First-principles data

Compound & Space group & Functional & Remark & Net magnetic moment [μB per atom] \\
\hline
orthorhombic GaZrGe2 & No. 63 & r2SCAN & - & 0.00 \\
triclinic Mn7Ag8TeF48 & No. 1 & r²SCAN+U & the magnetic order is undecided & 0.23 \\
cubic FeMoSi & No. 216 & r2SCAN & - & 0.00 \\
verneite (Al2Ca3Na2F14) & - & r2SCAN & - & 0.00 \\
monoclinic FeSrO4 & No. 14 & r²SCANh & - & 0.00 \\
cubic Al2ZnS4 & No. 227 & r2SCAN & - & 0.00 \\
orthorhombic SrGe2 & - & r²SCAN+rVV10 & - & 0.00 \\
cubic Ir6TaHf & No. 225 & r2SCAN & - & 0.00 \\
orthorhombic ReMo2Si6 & No. 69 & r2SCAN & - & 0.00 \\
tetragonal Ga4Sc2Y & No. 139 & r2SCAN & - & 0.00 \\
cubic Co2Y2O7 & No. 227 & r²SCAN+U & - & 0.00 \\
tetragonal Zr31PbO64 & No. 111 & r2SCAN & - & 0.00 \\
rhombohedral ordered Sn0.125Ge0.75Si0.125 & No. 160 & HSE06 & - & 0.00 \\
triclinic SnGa16Cd15O16N16 & No. 1 & HSE06 & - & 0.00 \\
monoclinic Zn6HgO7 & No. 4 & HSE06 & - & 0.00 \\
LiGdSi2N4 & I-4 & HSE06 & the magnetic order is undecided & 0.88 \\
hexagonal NiCoGe & No. 194 & r2SCAN & - & 0.00 \\
hexagonal Al7Sc18N12 & No. 189 & r2SCAN & - & 0.00 \\
trigonal Zn36CuSe36 & No. 156 & r2SCAN & the magnetic order is undecided & 0.01 \\
Na2LiCuAl4Si2 & I4/mmm & r2SCAN & - & 0.00 \\
Cu5As2 & R-3m & r2SCAN & - & 0.00 \\
tetragonal SnIn7Au8Se16 & No. 81 & HSEsol & - & 0.00 \\
rhombohedral Cu3IrMg2 & No. 166 & r2SCAN & - & 0.00 \\
monoclinic Nb42Hf7Ge23 & No. 6 & r2SCAN & - & 0.00 \\